Computed values

We ran SCAN on FeB (iron monoboride) (P-6m2) and found that its density of states within about 0.2 eV of the Fermi level is 0.395 states/eV per atom and its mean Fermi velocity is 3.990 10⁵ m/s.
We ran HSE06 hybrid DFT on Cd1 Cs2 F6 K1 (C2/m) and found that its density of states within about 0.2 eV of the Fermi level is 0.938 states/eV per atom.
We ran DFT (PBEsol) on Cr3 Rb3 S4 Se2 (P1) and found that its energy of formation is -0.85 eV/atom.
We ran HSE06 hybrid DFT on ordered In0.5Al0.25Ga0.25S (Cm) (+0.5% (010) biaxial strain) and found that its calculated smallest direct gap is 2.107 eV.